First-principles data

- transition state of the gas-phase protolysis MoHCp(CO)3 + HCOOH → Mo(HCOO)Cp(CO)3 + H2, via the spin-singlet route: ωB97X-D3(BJ) breaking molybdenum–hydrogen bond distance 2.15 Å, Mayer bond order for the Mo-H bond being cleaved 0.16, breaking hydrogen–oxygen bond distance 1.73 Å, Mayer bond order for the H-O bond being cleaved 0.05, interatomic distance R(Mo-O) of the incipient bond 2.72 Å, Mayer bond order between the bond-forming Mo and O atoms 0.27
- transition state of the gas-phase abstraction MoHCp(CO)3 + Cl → MoCp(CO)3 + HCl, on the doublet potential energy surface: ωB97X-D3(BJ) breaking molybdenum–hydrogen bond distance 1.76 Å, Mayer bond order for the Mo-H bond being cleaved 0.57, interatomic distance R(Cl-H) of the incipient bond 1.89 Å, Mayer bond order between the bond-forming Cl and H atoms 0.18
- transition state of the gas-phase reaction MoH2Cp2 + Si(OCH3)(OSiH3)3 → MoH(OSi(OSiH3)3)Cp2 + CH4, singlet path, step 2 of 2; second reactant: a molecular model of a methoxy group; surface modeled: silica: ωB97X-D3(BJ) interatomic distance R(Mo-H) for the bond cleaved during the reaction 2.25 Å, Mayer bond order of the reaction's scissile Mo–H bond 0.11, interatomic distance R(C-O) for the bond cleaved during the reaction 3.03 Å, Mayer bond order of the reaction's scissile C–O bond 0.00, separation of the molybdenum and oxygen atoms between which the reaction forms a bond 3.12 Å, Mayer bond index of the Mo-O bond that the reaction creates 0.12